compound, symmetry, case, functional, remark, result
La3ZnAlS7, P6_3, "point defect Mg_Al, optimal growth conditions for forming the defect", r2SCAN with HSE06 band edges, -, defect formation energy of the +1 charge state for E_F at the valence band edge 1.51 eV; defect formation energy of the 0 charge state for E_F at the valence band edge 1.97 eV; defect formation energy of the -1 charge state for E_F at the valence band edge 2.46 eV
Ga5As3S3, Pmm2, "point defect V_As, Wyckoff position 1c at (0.5, 0, 0.26), growth conditions giving the defect its lowest formation energy", r2SCAN with HSE06 band edges, further charges may be stable, defect formation energy of the -3 charge state for E_F at the valence band edge 5.97 eV
HgBeTe2, I-42d, "point defect Hg_Te, optimal growth conditions for forming the defect", r2SCAN+rVV10 with HSE06 band edges, further charges may be stable, defect formation energy of the +2 charge state for E_F at the valence band edge 0.46 eV; defect formation energy of the +1 charge state for E_F at the valence band edge 1.29 eV; defect formation energy of the 0 charge state for E_F at the valence band edge 1.81 eV; defect formation energy of the -1 charge state for E_F at the valence band edge 3.16 eV; defect formation energy of the -2 charge state for E_F at the valence band edge 4.44 eV; defect formation energy of the -3 charge state for E_F at the valence band edge 6.92 eV
orthorhombic PdS2, Pbca, "F on S's site, in the growth that favours it most", r2SCAN+rVV10 with HSE06 band edges, -, defect formation energy of the -1 charge state for E_F at the valence band edge 1.77 eV; defect formation energy of the -2 charge state for E_F at the valence band edge 3.17 eV
kesterite Cu2ZnSnS4, -, "point defect Al_Zn, optimal growth conditions for forming the defect", r2SCAN with HSE06 band edges, -, defect formation energy of the +1 charge state for E_F at the valence band edge -0.24 eV; defect formation energy of the 0 charge state for E_F at the valence band edge 1.05 eV
DyPtSb, F-43m, "point defect V_Dy, optimal growth conditions for forming the defect", r2SCAN with HSE06 band edges, -, defect formation energy of the 0 charge state for E_F at the valence band edge 2.21 eV; defect formation energy of the -1 charge state for E_F at the valence band edge 2.23 eV; defect formation energy of the -2 charge state for E_F at the valence band edge 2.27 eV; defect formation energy of the -3 charge state for E_F at the valence band edge 2.37 eV
YSbS3, P2_1/m, "point defect V_S, Wyckoff site 2e at 0.46, 0.25, 0.33, growth conditions giving the lowest defect formation energy", r2SCAN+rVV10 with HSE06 band edges, further charges may be stable, defect formation energy of the +2 charge state for E_F at the valence band edge -0.32 eV; defect formation energy of the +1 charge state for E_F at the valence band edge 0.62 eV; defect formation energy of the 0 charge state for E_F at the valence band edge 1.16 eV; defect formation energy of the -1 charge state for E_F at the valence band edge 2.38 eV; defect formation energy of the -2 charge state for E_F at the valence band edge 3.54 eV
InTe, R-3m, "In vacancy, in the growth that favours it most", r2SCAN+rVV10 with HSE06 band edges, further charges may be stable, defect formation energy of the 0 charge state for E_F at the valence band edge 1.03 eV; defect formation energy of the -1 charge state for E_F at the valence band edge 1.06 eV; defect formation energy of the -2 charge state for E_F at the valence band edge 2.18 eV; defect formation energy of the -3 charge state for E_F at the valence band edge 3.37 eV
clinopyroxene ZnSiO3, -, "point defect Li_Zn, Wyckoff site 4e at 0, 0.77, 0.25, growth conditions giving the lowest defect formation energy", r2SCAN with HSE06 band edges, further charges may be stable, defect formation energy of the 0 charge state for E_F at the valence band edge 1.48 eV; defect formation energy of the -1 charge state for E_F at the valence band edge 3.03 eV
RbMoO3(IO3), Pna2_1, "point defect H_i, host decomposition products as atomic reservoirs", r2SCAN with HSE06 band edges, -, defect formation energy of the +1 charge state for E_F at the valence band edge -1.24 eV; defect formation energy of the 0 charge state for E_F at the valence band edge 1.46 eV
BaAg2S2, P-3m1, "point defect Cl_S, optimal growth conditions for forming the defect", r2SCAN with HSE06 band edges, -, defect formation energy of the +1 charge state for E_F at the valence band edge -0.14 eV; defect formation energy of the 0 charge state for E_F at the valence band edge 1.81 eV
ZnSeO3, Pnma, "point defect Li_i, optimal growth conditions for forming the defect", r2SCAN with HSE06 band edges, further charges may be stable, defect formation energy of the +1 charge state for E_F at the valence band edge 0.09 eV
HgZn3Te4, Pmn2_1, "point defect Al_Zn, Wyck. 2a, frac. coords. 0 0.83 0.5, most defect-favoring growth limit", r2SCAN+rVV10 with HSE06 band edges, -, defect formation energy of the +1 charge state for E_F at the valence band edge -0.46 eV; defect formation energy of the -1 charge state for E_F at the valence band edge 2.43 eV
Cu2SiS3, Cmc2_1, "point defect Si_S, Wyck. 4a, frac. coords. 0 0.34 0.84, most defect-favoring growth limit", r2SCAN with HSE06 band edges, further charges may be stable, defect formation energy of the 0 charge state for E_F at the valence band edge 1.73 eV; defect formation energy of the -1 charge state for E_F at the valence band edge 2.79 eV; defect formation energy of the -2 charge state for E_F at the valence band edge 4.69 eV
SrCa8As6, R-3, "As vacancy, in the growth that favours it most", r2SCAN+rVV10 with HSE06 band edges, further charges may be stable, defect formation energy of the +3 charge state for E_F at the valence band edge -0.44 eV; defect formation energy of the +2 charge state for E_F at the valence band edge -0.73 eV; defect formation energy of the +1 charge state for E_F at the valence band edge -0.08 eV
alpha-Bi2O3, -, "point defect Mg_Bi, Wyckoff site 4e at 0.02, 0.18, 0.36, growth conditions giving the lowest defect formation energy", r2SCAN with HSE06 band edges, further charges may be stable, defect formation energy of the +1 charge state for E_F at the valence band edge 1.34 eV; defect formation energy of the -1 charge state for E_F at the valence band edge 2.53 eV
Ag2InAlO4, P-3m1, "O vacancy, site 2d at 1/3 2/3 0.09, in equilibrium with the phases into which the crystal would decompose", r2SCAN with HSE06 band edges, further charges may be stable, defect formation energy of the +1 charge state for E_F at the valence band edge 1.79 eV; defect formation energy of the 0 charge state for E_F at the valence band edge 2.60 eV
rock-salt YN, Fm-3m, "point defect Li_i, optimal growth conditions for forming the defect", r2SCAN with HSE06 band edges, -, defect formation energy of the +1 charge state for E_F at the valence band edge 0.87 eV; defect formation energy of the 0 charge state for E_F at the valence band edge 1.97 eV
Ag2ZnO4, I4_1/a, "point defect V_O, host decomposition products as atomic reservoirs", r2SCAN with HSE06 band edges, "further charges may be stable; The perfect crystal gains by a distortion that a defect or a carrier set off in another calculation, so it is probably unstable at 0 K, and these numbers are for the undistorted form", defect formation energy of the +1 charge state for E_F at the valence band edge -0.35 eV; defect formation energy of the 0 charge state for E_F at the valence band edge 0.75 eV; defect formation energy of the -1 charge state for E_F at the valence band edge 2.27 eV; defect formation energy of the -2 charge state for E_F at the valence band edge 4.14 eV
Mg2In2Se5, P-3m1, "Li on Mg's site, in the growth that favours it most", r2SCAN+rVV10 with HSE06 band edges, -, defect formation energy of the +1 charge state for E_F at the valence band edge 0.97 eV; defect formation energy of the 0 charge state for E_F at the valence band edge 1.03 eV; defect formation energy of the -1 charge state for E_F at the valence band edge 1.53 eV
Rb2S2, P-62m, "point defect Br_S, 4h site at (1/3, 2/3, 0.18), under growth conditions most favorable to the defect", r2SCAN+rVV10 with HSE06 band edges, -, defect formation energy of the +1 charge state for E_F at the valence band edge 0.25 eV; defect formation energy of the 0 charge state for E_F at the valence band edge 0.86 eV; defect formation energy of the -1 charge state for E_F at the valence band edge 2.02 eV
Sn3TeSe8, R-3m, "point defect Se_i, optimal growth conditions for forming the defect", r2SCAN+rVV10 with HSE06 band edges, -, defect formation energy of the +2 charge state for E_F at the valence band edge 1.22 eV; defect formation energy of the +1 charge state for E_F at the valence band edge 1.26 eV; defect formation energy of the 0 charge state for E_F at the valence band edge 1.08 eV
RbNaS, P4/nmm, "point defect Cl_S, optimal growth conditions for forming the defect", r2SCAN+rVV10 with HSE06 band edges, further charges may be stable, defect formation energy of the +1 charge state for E_F at the valence band edge -2.04 eV; defect formation energy of the 0 charge state for E_F at the valence band edge 1.35 eV
CuAu-ordered Ga2AsP, -, "point defect C_P, optimal growth conditions for forming the defect", r2SCAN with HSE06 band edges, -, defect formation energy of the 0 charge state for E_F at the valence band edge 2.24 eV; defect formation energy of the -1 charge state for E_F at the valence band edge 2.27 eV
ZnBeTe2, Pmn21, "interstitial Te, in the growth that favours it most", r2SCAN+rVV10 with HSE06 band edges, -, defect formation energy of the +2 charge state for E_F at the valence band edge 3.17 eV; defect formation energy of the +1 charge state for E_F at the valence band edge 2.88 eV; defect formation energy of the 0 charge state for E_F at the valence band edge 2.77 eV; defect formation energy of the -1 charge state for E_F at the valence band edge 4.77 eV; defect formation energy of the -2 charge state for E_F at the valence band edge 6.82 eV
Y4Zr3O12, P-1, "point defect F_O, Wyckoff position 2i (0.31, 0.07, 0.94), at the chemical potential limit that most favours the defect", r2SCAN with HSE06 band edges, -, defect formation energy of the +1 charge state for E_F at the valence band edge -4.01 eV; defect formation energy of the 0 charge state for E_F at the valence band edge 0.97 eV; defect formation energy of the -1 charge state for E_F at the valence band edge 6.00 eV
Sr3In2P4, Pnnm, "point defect In_Sr, Wyck. 2a, frac. coords. 0 0 0, most defect-favoring growth limit", r2SCAN+rVV10 with HSE06 band edges, -, defect formation energy of the +1 charge state for E_F at the valence band edge 0.41 eV; defect formation energy of the -1 charge state for E_F at the valence band edge 2.54 eV
CdAs2, I4_122, "point defect Se_As, optimal growth conditions for forming the defect", r2SCAN+rVV10 with HSE06 band edges, further charges may be stable, defect formation energy of the +1 charge state for E_F at the valence band edge 0.38 eV; defect formation energy of the 0 charge state for E_F at the valence band edge 1.30 eV
Si5O(PO4)6, R-3, "point defect Si_i, optimal growth conditions for forming the defect", r2SCAN with HSE06 band edges, -, defect formation energy of the +4 charge state for E_F at the valence band edge -2.40 eV; defect formation energy of the +2 charge state for E_F at the valence band edge -1.48 eV; defect formation energy of the +1 charge state for E_F at the valence band edge 2.82 eV; defect formation energy of the 0 charge state for E_F at the valence band edge 6.48 eV; defect formation energy of the -1 charge state for E_F at the valence band edge 12.47 eV; defect formation energy of the -2 charge state for E_F at the valence band edge 19.16 eV
MgCdZn2Te4, I-42m, "point defect F_Te, optimal growth conditions for forming the defect", r2SCAN+rVV10 with HSE06 band edges, -, defect formation energy of the +1 charge state for E_F at the valence band edge 1.09 eV; defect formation energy of the -1 charge state for E_F at the valence band edge 3.94 eV; defect formation energy of the -2 charge state for E_F at the valence band edge 6.59 eV; defect formation energy of the -3 charge state for E_F at the valence band edge 8.94 eV
HfSnS3, Pnma, "point defect V_S, Wyckoff position 4c at (0.27, 0.25, 0.22), growth conditions giving the defect its lowest formation energy", r2SCAN+rVV10 with HSE06 band edges, further charges may be stable, defect formation energy of the +2 charge state for E_F at the valence band edge 0.17 eV; defect formation energy of the +1 charge state for E_F at the valence band edge 0.84 eV; defect formation energy of the 0 charge state for E_F at the valence band edge 1.79 eV
Fe3Al2Si3, P-1, "B on Si's site, site 2i at 0.28 0.04 0.53, in the growth that favours it most", r2SCAN with HSE06 band edges, further charges may be stable, defect formation energy of the -1 charge state for E_F at the valence band edge 1.13 eV